First-principles data

Calculations on an O atom (bonded to 2 In and 1 Zn; 2.99 Å from the defect) at an O vacancy holding one H (charge -1; as H on metal; the missing O was bonded to 2 In and 1 Ga; nearest metals Ga at 1.8 Å, In at 2.2 Å, Zn at 2.7 Å, Ga at 3.0 Å and In at 3.2 Å) in low-density amorphous structure of InGaZnO4 at 4.75 grams per cubic centimetre with HSE06 on r2SCAN geometries (remark: such values missed their lab check; a learned potential made the glass; it may ionize in a larger cell; metals trap two of the electrons, and in HSE06 such forms are almost never as stable as charge +1) yield a quadrupole coupling C_Q of ¹⁷O of 5.69 MHz. With RPBE at r2SCAN's lattice, we obtain for a Si vacancy complexed with Si-site C in α-quartz SiO2 in P3221, trigonal (C1-symmetric defect with net charge 0) (remark: may depend on the cell's size and k-points) a mean distance from C to 3 O neighbours (for the defect's C) of 1.387 Å and a bond length O-O (the shortest at the defect) of 1.413 Å.